First-principles data

| Formula | System | Theory | Remark | Result |
|---|---|---|---|---|
| indium gallium oxide (amorphous, 1 In per 5 Ga) | O atom (bonded to 1 In and 2 Ga; 3.87 Å from the defect) at interstitial H (charge -1; as H on metal; nearest metals Ga at 1.5 Å, Ga at 2.7 Å, Ga at 2.9 Å, In at 3.2 Å and Ga at 3.3 Å) | HSE06 on r2SCAN geometries | such values missed their lab check; a learned potential made the glass; usually not the lowest form at this charge; includes a lasting rearrangement of the glass | ¹⁷O C_Q 5.21 MHz |
| amorphous Ga-Zn oxide (Ga:Zn = 5:1) | O atom (bonded to 3 Ga; 3.54 Å from the defect) at an O vacancy with one H 2.1 Å away (charge -1; as H on metal; the missing O was bonded to 3 Ga; the metals nearest to the vacant site are Ga at 1.5 Å, Ga at 1.6 Å, Ga at 2.1 Å, Ga at 3.2 Å and Zn at 3.3 Å) | HSE06 on r2SCAN geometries | such values missed their lab check; a learned potential made the glass; metals trap two of the electrons | ¹⁷O C_Q 5.76 MHz |
| amorphous InGaZnO_x (In/Ga/Zn molar ratio 1/3/2) | O atom (bonded to 2 In, 1 Ga and 1 Zn; 4.00 Å from the defect) at interstitial H (charge -1; as a hydroxyl; nearest metals Ga at 2.4 Å, Ga at 2.7 Å, Ga at 2.7 Å, Zn at 2.7 Å and Zn at 2.7 Å) | HSE06 on r2SCAN geometries | such values missed their lab check; a learned potential made the glass; metals trap two of the electrons, and in HSE06 such forms are almost never as stable as charge +1; includes a lasting rearrangement of the glass | ¹⁷O C_Q -2.78 MHz |
| amorphous InGaZnO4 of low density (5.24 g/cm³) | O atom (bonded to 1 Ga and 2 Zn; 2.79 Å from the defect) at an O vacancy (charge 0; the missing O was bonded to 2 Ga and 1 Zn; nearest metals Ga at 1.3 Å, Ga at 1.5 Å, Zn at 3.1 Å, Ga at 3.9 Å and In at 3.9 Å) | LAK on r2SCAN geometries | such values missed their lab check; a learned potential made the glass; the sign means little, as η is near 1 | ¹⁷O C_Q -4.27 MHz |
| amorphous Ga2O3 | O atom (bonded to 3 Ga; 3.69 Å from the defect) at an O vacancy holding one H (charge +1; as H on metal; the missing O was bonded to 3 Ga; nearest metals Ga at 1.9 Å, Ga at 2.2 Å, Ga at 2.2 Å, Ga at 3.2 Å and Ga at 3.4 Å) | r²SCAN | such values missed their lab check; a learned potential made the glass | ¹⁷O C_Q 5.67 MHz; ηQ 0.25 |
| amorphous InGaZnO_x (In/Ga/Zn molar ratio 2/1/3) | O atom (bonded to 2 In and 2 Zn; 2.94 Å from the defect) at an O vacancy with one H 2.2 Å away (charge -1; as H on metal; the missing O was bonded to 1 Ga and 2 Zn; the metals nearest to the vacant site are In at 1.6 Å, In at 1.8 Å, Ga at 2.5 Å, Zn at 2.6 Å and Zn at 3.2 Å) | r²SCAN | such values missed their lab check; a learned potential made the glass; the structure isn't a minimum in HSE06; metals trap two of the electrons, and in HSE06 such forms are almost never as stable as charge +1; includes a lasting rearrangement of the glass | ¹⁷O C_Q 2.00 MHz; ηQ 0.70 |
| amorphous InGaZnO_x (In/Ga/Zn molar ratio 1/3/6) | O atom (bonded to 4 Zn at 1.92 to 2.01 Å), quenched sample no. 5, free of defects | HSE06 on r2SCAN geometries | such values missed their lab check; a learned potential made the glass | ¹⁷O C_Q 1.15 MHz |
| amorphous InGaZnO_x (In/Ga/Zn molar ratio 10/1/1) | O atom (bonded to 3 In; 3.01 Å from the defect) at interstitial H (charge +1; as a hydroxyl; nearest metals In at 2.6 Å, In at 2.6 Å, Zn at 2.7 Å, In at 2.8 Å and In at 3.3 Å) | HSE06 on r2SCAN geometries | such values missed their lab check; a learned potential made the glass | ¹⁷O C_Q 5.38 MHz |
| gallium zinc oxide (amorphous, 1 Ga per 5 Zn) | O atom (bonded to 1 Ga and 3 Zn; to 1 Ga and 2 Zn without the defect; 2.89 Å from the defect) at an O vacancy holding one H (charge +1; as H on metal; the missing O was bonded to 4 Zn; nearest metals Zn at 1.6 Å, Zn at 2.0 Å, Zn at 2.1 Å, Zn at 2.9 Å and Zn at 3.5 Å) | HSE06 on r2SCAN geometries | such values missed their lab check; a learned potential made the glass | ¹⁷O C_Q 3.79 MHz |
| indium zinc oxide (amorphous, 1 In per 2 Zn) | O atom (bonded to 1 In and 3 Zn; to 2 In and 2 Zn without the defect; 3.62 Å from the defect) at interstitial H (charge -1; as a hydroxyl; nearest metals In at 2.5 Å, In at 2.6 Å, In at 2.8 Å, In at 2.9 Å and In at 3.3 Å) | r²SCAN | such values missed their lab check; a learned potential made the glass; metals trap two of the electrons, and in HSE06 such forms are almost never as stable as charge +1; includes a lasting rearrangement of the glass | ¹⁷O C_Q -2.11 MHz; ηQ 0.86 |
| amorphous InGaZnO_x (In/Ga/Zn molar ratio 1/1/2) | O atom (bonded to 1 Ga and 2 Zn; 3.66 Å from the defect) at interstitial H (charge -1; as a hydroxyl; nearest metals Zn at 2.5 Å, Ga at 2.5 Å, Zn at 2.6 Å, Ga at 2.7 Å and Zn at 2.8 Å) | LAK on r2SCAN geometries | such values missed their lab check; a learned potential made the glass; metals trap two of the electrons, and in HSE06 such forms are almost never as stable as charge +1; includes a lasting rearrangement of the glass | ¹⁷O C_Q 4.27 MHz |
| indium zinc oxide (amorphous, 2 In per 1 Zn) | O atom (bonded to 3 In and 1 Zn; 3.02 Å from the defect) at interstitial H (charge -1; as a hydroxyl; nearest metals Zn at 2.5 Å, Zn at 2.6 Å, Zn at 2.6 Å, In at 2.7 Å and In at 2.8 Å) | HSE06 on r2SCAN geometries | such values missed their lab check; a learned potential made the glass; it may ionize in a larger cell; metals trap two of the electrons, and in HSE06 such forms are almost never as stable as charge +1 | ¹⁷O C_Q 2.90 MHz |